DFT results

- PaNaO$_3$ (space group Pm$\bar{3}$m): DD-r2SCANH with spin-orbit coupling excess of the least direct gap over the band gap by DD-r2SCANH 0.00 eV
- GaZn$_2$CuS$_4$ (space group I$\bar{4}$2m): DD-r2SCANH with spin-orbit coupling excess of the least direct gap over the band gap by DD-r2SCANH 0.00 eV
- magnesium polonide (MgPo) (space group F$\bar{4}$3m): DD-r2SCANH with spin-orbit coupling excess of the least direct gap over the band gap by DD-r2SCANH 0.00 eV
- AlLu$_3$O$_6$ (space group R$\bar{3}$): DD-r2SCANH with spin-orbit coupling excess of the least direct gap over the band gap by DD-r2SCANH 0.16 eV
- ordered ZnSe$_{0.2}$S$_{0.8}$ (space group I$\bar{4}$): DD-r2SCANH with spin-orbit coupling excess of the least direct gap over the band gap by DD-r2SCANH 0.00 eV
- Ba2In2O5 (space group Ima2): DD-r2SCANH with spin-orbit coupling excess of the least direct gap over the band gap by DD-r2SCANH 0.00 eV
- Mg4TiN4 (space group Cmcm): DD-r2SCANH excess of the least direct gap over the band gap by DD-r2SCANH 0.02 eV
- Cu2ZnSiTe4 (space group I-4): DD-r2SCANH with spin-orbit coupling excess of the least direct gap over the band gap by DD-r2SCANH 0.20 eV
- wolframite-type indium niobate: DD-r2SCANH with spin-orbit coupling excess of the least direct gap over the band gap by DD-r2SCANH 0.15 eV
- V$_2$TiO$_7$ (space group Pa$\bar{3}$): DD-r2SCANH excess of the least direct gap over the band gap by DD-r2SCANH 0.02 eV
- ordered Mg$_{0.5}$Hg$_{0.5}$Se (space group Pmn2$_1$): DD-r2SCANH with spin-orbit coupling excess of the least direct gap over the band gap by DD-r2SCANH 0.00 eV
- rhombohedral erbium oxyfluoride: DD-r2SCANH (remark: 4f levels left out) excess of the least direct gap over the band gap by DD-r2SCANH 0.00 eV